Simulation summary

formula & system & theory & remark & result \\
\hline
freestanding (-101)-oriented monoclinic HfO$_{2}$ (P21/c) thin film with a thickness of 8 cation layers & with 3 × (O added as a peroxide) on each face per 35 Å² cell & r²SCAN+rVV10 & not checked against measurements & surface relaxation of the metal-layer spacing d_1,2 compared with the bulk crystal (first layer outermost, mean of both surfaces) 3.9 %; surface relaxation of the metal-layer spacing d_2,3 compared with the bulk crystal (first layer outermost, mean of both surfaces) 1.0 %; surface relaxation of the metal-layer spacing d_3,4 compared with the bulk crystal (first layer outermost, mean of both surfaces) 0.2 %; surface relaxation of the metal-layer spacing d_4,5 compared with the bulk crystal (first layer outermost, mean of both surfaces) 0.4 % \\
a free-standing (110) film of 8 cation layers cut from polar orthorhombic (Pca21) ZrO2 & polar axis c, 2×1 cell, bare & r²SCAN+rVV10 & this method missed its lab check & surface relaxation of the metal-layer spacing d_1,2 compared with the bulk crystal (first layer outermost, mean of both surfaces) -17.3 %; surface relaxation of the metal-layer spacing d_2,3 compared with the bulk crystal (first layer outermost, mean of both surfaces) 8.0 %; surface relaxation of the metal-layer spacing d_3,4 compared with the bulk crystal (first layer outermost, mean of both surfaces) -5.7 %; surface relaxation of the metal-layer spacing d_4,5 compared with the bulk crystal (first layer outermost, mean of both surfaces) 3.5 % \\
freestanding (111)-oriented monoclinic Hf$_{0.5}$Zr$_{0.5}$O$_{2}$ (P21/c) thin film with a thickness of 8 cation layers & Hf and Zr in alternate planes, with 4 × (O replaced by 2 F) on each face per 49 Å² cell & r²SCAN+rVV10 & not checked against measurements & cation layer 1–2 spacing change vs. bulk (layer 1 on the higher-E$_{vac}$ side) 2.9 %; cation layer 2–3 spacing change vs. bulk (layer 1 on the higher-E$_{vac}$ side) 0.0 %; cation layer 3–4 spacing change vs. bulk (layer 1 on the higher-E$_{vac}$ side) 0.0 %; cation layer 4–5 spacing change vs. bulk (layer 1 on the higher-E$_{vac}$ side) 0.0 %; cation layer 5–6 spacing change vs. bulk (layer 1 on the higher-E$_{vac}$ side) 0.1 %; cation layer 6–7 spacing change vs. bulk (layer 1 on the higher-E$_{vac}$ side) 0.1 % \\